Simulation summary

With HSE06, we obtain for MgLaAuGe2 (I-4m2) a calculated electronic band gap of 0.00 eV.

Calculations on ZnO (P6₃/m, No. 176) with r2SCAN yield a calculated electronic band gap of 1.40 eV. In the lab, ZnO (phase not stated) shows a band gap of 3.25 eV (host of activated phosphor).

Calculations on Na3AlP2 (Ibam) with HSE06 yield a calculated electronic band gap of 2.17 eV.

With B3LYP+SOC, we obtain for Cd2Sn2AsP2Sb (C2) a calculated electronic band gap of 0.44 eV.

With rVV10, we obtain for In₂Ga₂PAs₃ (R3m, No. 160) a calculated electronic band gap of 0.00 eV.

Calculations on Y₃Au₃Ag₃Al₂Ga (Imm2, No. 44) (uniaxial strain ε = +1.2% along [001]) with r2SCAN yield a calculated electronic band gap of 0.00 eV.

Calculations on Sc3ZrCu2 (P4/mmm) (-2.4% biaxial strain in the (001) plane) with HSE06 yield a calculated electronic band gap of 0.00 eV.

Calculations on CsCl-type VRu (uniaxial strain ε = +3% along [111]) with OFR2 yield a calculated electronic band gap of 0.00 eV. Measurements on unstrained VRu (CsCl type, Pm-3m) find a band gap of 0 eV (a metal, no gap).